{"compound": "m-ZrO₂", "system": "Oᵢ-Hᵢ pair, charge 0, spin 1/2, about C1 symmetry, nucleus: O with 1 H at 0.97 Å and 3 Zr at 2.28 to 2.40 Å, part of the defect, 2.04 Å from the atom with the most spin", "method": "r2SCAN on HSE06 geometries", "remark": "this charge is never the stable one; in a test radical the isotropic part was over 25% off the all-electron value", "isotropic ¹⁷O hyperfine constant A_iso [MHz]": -83.2, "axial component of the ¹⁷O hyperfine tensor, (A∥ − A_iso)/2 [MHz]": -44.0}
{"compound": "gaseous PdCl⁺", "system": "triplet, cation of: palladium monochloride", "method": "ωB97X-D3(BJ)", "Pd partial atomic charge (Hirshfeld) [e]": 0.89, "Cl partial atomic charge (Hirshfeld) [e]": 0.11, "Hirshfeld atomic spin population of palladium": 1.19, "Hirshfeld atomic spin population of chlorine": 0.81}
{"compound": "atomic Si adsorbed on Al-terminated θ-CuAl2(001)", "method": "rev-vdW-DF2", "remark": "this method missed its lab check", "formation energy (reference species: SiH₄(g), H₂(g)) [eV]": -0.45}
{"compound": "gas-phase dissociative electron attachment e⁻ + Ti(OEt)4 → Ti(OEt)3 + OEt⁻", "method": "PBE0-D3(BJ)//ωB97X-D3(BJ)", "remark": "not checked against measurements", "reaction threshold energy from thermochemistry at 0 K [eV]": 2.37}
{"compound": "Ru(30-34) surface", "space_group": "P6₃/mmc", "system": "unreconstructed, terrace ending in a close pair of planes, vicinal to (10-11), second lowest-energy edge termination in PBEsol, whose least coordinated atom is Ru with 7 neighbours", "experiment": "Ru (hexagonal close packed, P63/mmc): work function = 4.71 eV", "method": "LDA on rescaled PBEsol geometries", "remark": "not checked against measurements", "E_vac − EF [eV]": 5.13}
{"compound": "β-Si₃N₄(0001) (NH₂: 6.0 nm⁻², NH: 6.0 nm⁻²)", "system": "band of the antisymmetric N-H stretch of weakly hydrogen-bonded NH2 bonded to Si (2 modes per cell) at the reacting site before the step N-H* + SiMe3Cl → N-SiMe2Cl* + CH4, 1.5 nm² cell", "method": "DFT-PBEsol", "mean internuclear distance r of the bonds taking part in the stretch [Å]": 1.023}
{"compound": "HfCp2Cl2 adsorbed on TiN(111), with a full layer of NH in the places of the next N", "system": "coverage 1.08 per nm², intact", "method": "r2SCAN+rVV10", "remark": "an idealized termination", "slab deformation energy [eV]": 0.06, "adsorbate distortion energy [eV]": 0.01, "interaction energy between the distorted adsorbate and distorted surface [eV]": -0.86, "nonlocal dispersion contribution to the adsorption energy [eV]": -0.60}
{"compound": "OH-terminated amorphous SiO₂ (4.1 OH nm⁻²)", "system": "reaction O-H* + MoO2Br2 → O-MoO2Br* + HBr at a full inhibitor layer of bis(dimethylamino)dimethylsilane (bound by SiMe2(NMe2)2 + H* → SiC4H12N* + C2H7N; 2.1 per nm²), 1.45 nm² cell, gas at 10 Pa", "method": "transition-state theory on rev-vdW-DF2//r2SCAN+rVV10", "remark": "not checked against measurements; an unconfirmed saddle; one patch of a glass that a learned potential made; the slab has a lower form; with estimated vibrations", "common logarithm of the net per-site reaction rate in s⁻¹ at 250 °C, competition from other reactions ignored": -3.0, "common logarithm of the net per-site reaction rate in s⁻¹ at 400 °C, competition from other reactions ignored": -2.6, "common logarithm of the net per-site reaction rate in s⁻¹ at 550 °C, competition from other reactions ignored": -2.3}
{"compound": "low-density amorphous InGaZnO₄ (5.24 g/cm³)", "system": "O atom (bonded to 3 Ga; 3.66 Å from the defect) at interstitial H (charge -1; as H on metal; nearest metals Ga at 1.5 Å, Zn at 2.7 Å, Ga at 2.8 Å, Ga at 3.0 Å and In at 3.0 Å)", "method": "DFT-r2SCAN", "remark": "not checked against measurements; a learned potential made the glass; usually not the lowest form at this charge; without the cell's charged background, about 0.2 eV higher per unit of positive charge; with the core hole its sign may differ", "O 1s binding energy shift without final-state effects, relative to the O average in the defect-free film [eV]": 0.77, "initial-state chemical shift of the O 1s XPS binding energy from the same atom's defect-free value [eV]": 0.30}
{"compound": "reaction MoH2(EtCp)2(g) + 9 CH3OH(g) → Mo(s) + 9 CO(g) + 14 CH4(g)", "method": "ωB97M-V with measured sublimation enthalpies", "remark": "this method missed its lab check", "ΔHr at 298 K [eV]": -4.03}
{"compound": "the reaction NH3* + F* → NH2* + HF* on Co(0001)", "method": "r2SCAN+rVV10//rev-vdW-DF2", "remark": "not checked against measurements", "reaction energy with each species adsorbed separately [eV]": 1.14}
{"compound": "monoclinic HfO₂", "space_group": "P2₁/c", "system": "Re_Hf, net spin 0 μB at charge +3 and 1 μB at charge +2", "method": "HISS", "configuration-coordinate difference ΔQ between the q = +3 and q = +2 equilibrium geometries [amu^½ Å]": 2.03, "max. atomic displacement, +3/+2 [Å]": 0.13}
{"compound": "(2×1)-reconstructed Si(100) carrying one F on every dimer atom", "system": "etch step (*Ge)2SiF2 + HF(g) → (*Ge)SiF3 + *GeH (HF breaking the Si-Ge back bond; once the site has reacted with 1 F2; Ge in place of two of the site's Si neighbours), 1.18 nm² cell", "method": "ωB97M-V//r2SCAN+rVV10 with a CCSD(T) cluster correction", "remark": "r2SCAN+rVV10 missed its lab check on barriers", "activation energy Ea, referenced to the adsorbed state [eV]": 1.66, "ETS − E_separated reactants [eV]": 1.35, "reverse activation energy [eV]": 2.45, "overall barrier (largest rise from any state to a later one) [eV]": 1.66}
{"compound": "W", "space_group": "Pm-3n", "experiment": "W (Im-3m): bulk modulus = 324 GPa", "method": "DFT-r2SCAN", "bulk modulus B [GPa]": 314}
{"compound": "HNMe2 adsorbed on a free monolayer of WS2", "system": "coverage 0.72 per nm², intact", "method": "r2SCAN+rVV10", "remark": "not checked against measurements", "electronic adsorption energy ΔE_ads, exothermic negative [eV]": -0.38}
{"compound": "the gas-phase dissociative electron attachment e⁻ + ZnEt(NiPr2) → Zn(NiPr2)⁻ + C2H5", "method": "r2SCAN-D4//ωB97X-D3(BJ)", "remark": "not checked against measurements", "reaction threshold energy from thermochemistry at 0 K [eV]": 1.54}